Simulation summary

* 8H-SiC in P63mc, +1.5% uniaxial strain along [1-100]: DFT-HSE06 calculated band gap 2.59 eV; vs experiment: unstrained SiC (8H, P63mc): band gap 2.86 eV (indirect, exciton gap)